Q: What does ωB97M-V/C-PCM//B3LYP-D4 with no outer waters give for the reaction of [WOF(OH)2(H2O)2] with HF in water to give [WOF2(OH)(H2O)2] and H2O (remark: not checked against measurements, and ωB97M-V/SMD's mean absolute error on binding constants is 8.1 log units)?
A: The log10 of the equilibrium constant at 25 °C is 5.3.

Task: estimate the r²SCAN-D4/SMD//B3LYP-D4 with no outer waters result for ligand substitution in aqueous medium ([Ti(OH)4(H2O)2] + C5H9NO2 ⇄ [Ti(C5H8NO2)(OH)3(H2O)] + 2 H2O) (ligand, in any protonation state: L-prolinate) (remark: not checked against measurements, and ωB97M-V/SMD's mean absolute error on binding constants is 8.1 log units).
Answer: log10 of the equilibrium constant at 25 °C 5.9

Task: estimate the PBE0-D3(BJ)/SMD//B3LYP-D4 with 12 explicit outer waters result for the reaction of [Hf(OH)4(H2O)2] with C2H2O4 in water to give [Hf(C2O4)(OH)2(H2O)3] and H2O (ligand, in any protonation state: oxalate) (remark: not checked against measurements, and ωB97M-V/SMD's mean absolute error on binding constants is 1.8 log units).
Answer: log10 of the equilibrium constant at 25 °C 14.7

Q: What does DLPNO-CCSD(T)/CBS//B3LYP-D4 plus ωB97M-V/SMD solvation with no outer waters give for the aqueous equilibrium [MoO3(OH)]⁻ + C6H6O ⇌ [MoO3(C6H5O)]⁻ + H2O (ligand, in any protonation state: phenolate) (remark: not checked against measurements, and ωB97M-V/SMD's mean absolute error on binding constants is 8.1 log units)?
A: The log10 of the equilibrium constant at 25 °C is -1.1.

Q: What does LC-ωPBE-D3(BJ)/SMD//B3LYP-D4 with no outer waters give for the formation of [MoO3(C2H4NO2)2]²⁻ from [MoO3(C2H4NO2)(OH)]²⁻ and C2H5NO2 in aqueous solution with release of H2O (ligand, in any protonation state: glycinate) (remark: not checked against measurements, and ωB97M-V/SMD's mean absolute error on binding constants is 8.1 log units)?
A: The log10 of the equilibrium constant at 25 °C is 4.6.

Task: estimate the PBE0-D3(BJ)/SMD//B3LYP-D4 with 12 explicit outer waters result for the aqueous equilibrium [TiO(H2O)5]²⁺ + NO3⁻ + H⁺ ⇌ [Ti(NO3)(OH)(H2O)4]²⁺ + H2O (ligand, in any protonation state: nitrate) (remark: not checked against measurements, and ωB97M-V/SMD's mean absolute error on binding constants is 1.8 log units).
Answer: log10 of the equilibrium constant at 25 °C -6.3

Q: What does LC-ωPBE-D3(BJ)/SMD//B3LYP-D4 with no outer waters and a literature proton hydration energy give for [SnCl(OH)5]²⁻ + H⁺ + Cl⁻ ⇌ [SnCl2(OH)4]²⁻ + H2O in water (remark: not checked against measurements, and ωB97M-V/SMD's mean absolute error on binding constants is 8.1 log units)?
A: The log10 of the equilibrium constant at 25 °C is 15.1.

Task: estimate the PBE0-D3(BJ)/SMD//B3LYP-D4 with no outer waters result for the aqueous equilibrium [Sb(OH)3] + H3PO4 + H2O ⇌ [Sb(H2PO4)(OH)2(H2O)2] (ligand, in any protonation state: phosphate) (remark: not checked against measurements, and ωB97M-V/SMD's mean absolute error on binding constants is 8.1 log units).
Answer: log10 of the equilibrium constant at 25 °C 2.0

Q: What does r²SCAN-D4/SMD//B3LYP-D4 with 12 explicit outer waters give for the aqueous equilibrium [MoO3(H3SiO4)]⁻ + H4SiO4 ⇌ [MoO2(H3SiO4)2(OH)]⁻ (ligand, in any protonation state: silicate) (remark: not checked against measurements, and ωB97M-V/SMD's mean absolute error on binding constants is 1.8 log units)?
A: The log10 of the equilibrium constant at 25 °C is -4.7.

Task: estimate the LC-ωPBE-D3(BJ)/SMD//B3LYP-D4 with no outer waters result for the aqueous equilibrium [Ge(C2O4)(OH)2(H2O)2] + C2H2O4 ⇌ [Ge(C2O4)2(H2O)2] + 2 H2O (ligand, in any protonation state: oxalate) (remark: not checked against measurements, and ωB97M-V/SMD's mean absolute error on binding constants is 8.1 log units).
Answer: log10 of the equilibrium constant at 25 °C 4.2

Task: estimate the ωB97M-V/SMD//B3LYP-D4 with 12 explicit outer waters plus a DLPNO-CCSD(T) correction found without them result for the formation of [SiF6]²⁻ from [SiF5(OH)]²⁻ and HF in aqueous solution with release of H2O (remark: not checked against measurements, and ωB97M-V/SMD's mean absolute error on binding constants is 1.8 log units).
Answer: log10 of the equilibrium constant at 25 °C 4.9

Q: What does LC-ωPBE-D3(BJ)/SMD//B3LYP-D4 with no outer waters give for the formation of [MoO2(C4H3O5)(OH)]²⁻ from [MoO4]²⁻ and C4H6O5 in aqueous solution with release of H2O (ligand, in any protonation state: L-malate) (remark: not checked against measurements, and ωB97M-V/SMD's mean absolute error on binding constants is 8.1 log units)?
A: The log10 of the equilibrium constant at 25 °C is 11.4.

Q: What does ωB97M-V/SMD//B3LYP-D4 with no outer waters give for the aqueous equilibrium [CrO2(O2)(OH)]⁻ + H2O2 ⇌ [CrO(O2)2(OH)]⁻ + H2O (ligand, in any protonation state: peroxide) (remark: not checked against measurements, and ωB97M-V/SMD's mean absolute error on binding constants is 8.1 log units)?
A: The log10 of the equilibrium constant at 25 °C is 2.7 and the standard Gibbs energy of reaction at 25 °C is -15.5 kJ/mol.

Q: What does PBE0-D3(BJ)/SMD//B3LYP-D4 with 12 explicit outer waters give for the aqueous equilibrium [RuO(OH)4] + H2O2 ⇌ [RuO(O2)(OH)2(H2O)] + H2O (ligand, in any protonation state: peroxide) (remark: not checked against measurements, and ωB97M-V/SMD's mean absolute error on binding constants is 1.8 log units; a structure keeps a stray imaginary mode; a ligand is largely a radical, so the oxidation state is only formal)?
A: The log10 of the equilibrium constant at 25 °C is 11.2.

Q: What does PBE0-D3(BJ)/SMD//B3LYP-D4 with no outer waters and a literature proton hydration energy give for the aqueous equilibrium [TiCl(OH)(H2O)4]²⁺ + Cl⁻ + H⁺ ⇌ [TiCl2(H2O)4]²⁺ + H2O (remark: not checked against measurements, and ωB97M-V/SMD's mean absolute error on binding constants is 8.1 log units)?
A: The log10 of the equilibrium constant at 25 °C is -2.7.

Q: What does ωB97M-V/SMD//B3LYP-D4 with 12 explicit outer waters give for the ligand substitution [TiO(H2O)5]²⁺ + C6H8O7 ⇄ [Ti(C6H7O7)(OH)(H2O)3]²⁺ + 2 H2O in aqueous medium (ligand, in any protonation state: citrate) (remark: not checked against measurements, and ωB97M-V/SMD's mean absolute error on binding constants is 1.8 log units)?
A: The log10 of the equilibrium constant at 25 °C is 1.2 and the standard Gibbs energy of reaction at 25 °C is -7.0 kJ/mol.

Q: What does ωB97M-V/C-PCM//B3LYP-D4 with no outer waters give for the aqueous equilibrium [WO3(OH)]⁻ + C6H6O2 ⇌ [WO2(C6H4O2)(OH)(H2O)]⁻ (ligand, in any protonation state: catecholate) (remark: not checked against measurements, and ωB97M-V/SMD's mean absolute error on binding constants is 8.1 log units)?
A: The log10 of the equilibrium constant at 25 °C is 6.9.

Task: estimate the ωB97M-V/SMD//B3LYP-D4 with 12 explicit outer waters result for the reaction of [TiO(HPO4)(H2O)4] with H3PO4 in water to give [TiO(H2PO4)2(H2O)3] and H2O (ligand, in any protonation state: phosphate) (remark: not checked against measurements, and ωB97M-V/SMD's mean absolute error on binding constants is 1.8 log units).
Answer: log10 of the equilibrium constant at 25 °C 5.2 and standard Gibbs energy of reaction at 25 °C -29.7 kJ/mol

Task: estimate the LC-ωPBE-D3(BJ)/SMD//B3LYP-D4 with no outer waters result for the reaction of [WO2(OH)2(H2O)2] with H3PO4 in water to give [WO2(H2PO4)(OH)(H2O)2] and H2O (ligand, in any protonation state: phosphate) (remark: not checked against measurements, and ωB97M-V/SMD's mean absolute error on binding constants is 8.1 log units).
Answer: log10 of the equilibrium constant at 25 °C 3.4

Q: What does ωB97M-V/SMD//B3LYP-D4 with 12 explicit outer waters give for the aqueous equilibrium [Hf(OH)4(H2O)2] + HF ⇌ [HfF(OH)3(H2O)3] (remark: not checked against measurements, and ωB97M-V/SMD's mean absolute error on binding constants is 1.8 log units)?
A: The log10 of the equilibrium constant at 25 °C is 8.0 and the standard Gibbs energy of reaction at 25 °C is -45.8 kJ/mol.

Task: estimate the PBE0-D3(BJ)/SMD//B3LYP-D4 with no outer waters result for the association equilibrium [SiO2(OH)2]²⁻ + C3H4O4 ⇄ [Si(C3H2O4)(OH)4]²⁻ in aqueous medium (ligand, in any protonation state: malonate) (remark: not checked against measurements, and ωB97M-V/SMD's mean absolute error on binding constants is 8.1 log units).
Answer: log10 of the equilibrium constant at 25 °C 21.1

Q: What does r²SCAN-D4/SMD//B3LYP-D4 with no outer waters give for ligand substitution in aqueous medium ([NbO(OH)3(H2O)2] + C2H4O2 ⇄ [NbO(C2H3O2)(OH)2(H2O)] + 2 H2O) (ligand, in any protonation state: acetate) (remark: not checked against measurements, and ωB97M-V/SMD's mean absolute error on binding constants is 8.1 log units)?
A: The log10 of the equilibrium constant at 25 °C is 2.9.

Q: What does PBE0-D3(BJ)/SMD//B3LYP-D4 with no outer waters give for the substitution step from [GeF(OH)4]⁻ to [GeF2(OH)3]⁻ in water (HF consumed, H2O released) (remark: not checked against measurements, and ωB97M-V/SMD's mean absolute error on binding constants is 8.1 log units)?
A: The log10 of the equilibrium constant at 25 °C is 9.6.

Q: What does ωB97M-V/SMD//B3LYP-D4 with 12 explicit outer waters give for the aqueous equilibrium [TiO(H2O)5]²⁺ + C3H4O4 ⇌ [TiO(C3H4O4)(H2O)4]²⁺ + H2O (ligand, in any protonation state: malonate) (remark: not checked against measurements, and ωB97M-V/SMD's mean absolute error on binding constants is 1.8 log units)?
A: The log10 of the equilibrium constant at 25 °C is 1.0 and the standard Gibbs energy of reaction at 25 °C is -5.5 kJ/mol.

Task: estimate the ωB97M-V/C-PCM//B3LYP-D4 with no outer waters result for ligand substitution in aqueous medium ([Ge(C2H4NO2)(OH)3(H2O)] + C2H5NO2 ⇄ [Ge(C2H4NO2)2(OH)2] + 2 H2O) (ligand, in any protonation state: glycinate) (remark: not checked against measurements, and ωB97M-V/SMD's mean absolute error on binding constants is 8.1 log units).
Answer: log10 of the equilibrium constant at 25 °C 10.4

Q: What does ωB97M-V/SMD//B3LYP-D4 with 12 explicit outer waters give for the aqueous equilibrium [VO(O2)(OH)(H2O)2] + H2O2 ⇌ [VO(HO2)(O2)(H2O)2] + H2O (ligand, in any protonation state: peroxide) (remark: not checked against measurements, and ωB97M-V/SMD's mean absolute error on binding constants is 1.8 log units; a species may have a lower form)?
A: The log10 of the equilibrium constant at 25 °C is 4.9 and the standard Gibbs energy of reaction at 25 °C is -28.1 kJ/mol.

Q: What does r²SCAN-D4/SMD//B3LYP-D4 with 12 explicit outer waters give for the reaction of [TaO(OH)3(H2O)2] with H3PO4 in water to give [Ta(HPO4)(OH)3(H2O)2] and H2O (ligand, in any protonation state: phosphate) (remark: not checked against measurements, and ωB97M-V/SMD's mean absolute error on binding constants is 1.8 log units)?
A: The log10 of the equilibrium constant at 25 °C is 4.6.

Task: estimate the PBE0-D3(BJ)/SMD//B3LYP-D4 with no outer waters result for the formation of [Hf(H3SiO4)(OH)5]²⁻ from [Hf(OH)6]²⁻ and H4SiO4 in aqueous solution with release of H2O (ligand, in any protonation state: silicate) (remark: not checked against measurements, and ωB97M-V/SMD's mean absolute error on binding constants is 8.1 log units).
Answer: log10 of the equilibrium constant at 25 °C 9.1

Q: What does PBE0-D3(BJ)/SMD//B3LYP-D4 with no outer waters give for the aqueous equilibrium [WF4(OH)(H2O)] + HF ⇌ [WF5(H2O)] + H2O (remark: not checked against measurements, and ωB97M-V/SMD's mean absolute error on binding constants is 8.1 log units)?
A: The log10 of the equilibrium constant at 25 °C is 1.4.

Task: estimate the ωB97M-V/SMD//B3LYP-D4 with 12 explicit outer waters result for the aqueous equilibrium [TiOCl3(OH)]²⁻ + Cl⁻ + H⁺ ⇌ [TiOCl4(H2O)]²⁻ (remark: not checked against measurements, and ωB97M-V/SMD's mean absolute error on binding constants is 1.8 log units).
Answer: log10 of the equilibrium constant at 25 °C 1.2 and standard Gibbs energy of reaction at 25 °C -6.8 kJ/mol

Q: What does ωB97M-V/C-PCM//B3LYP-D4 with no outer waters give for the substitution step from [Sb(HO2)(OH)5]⁻ to [Sb(HO2)2(OH)4]⁻ in water (H2O2 consumed, H2O released) (ligand, in any protonation state: peroxide) (remark: not checked against measurements, and ωB97M-V/SMD's mean absolute error on binding constants is 8.1 log units)?
A: The log10 of the equilibrium constant at 25 °C is -0.8.

Task: estimate the LC-ωPBE-D3(BJ)/SMD//B3LYP-D4 with no outer waters and a literature proton hydration energy result for the complexation equilibrium [WOCl(OH)2(H2O)2] + H⁺ + Cl⁻ ⇌ [WOCl2(OH)(H2O)2] + H2O in aqueous medium (remark: not checked against measurements, and ωB97M-V/SMD's mean absolute error on binding constants is 8.1 log units).
Answer: log10 of the equilibrium constant at 25 °C 8.1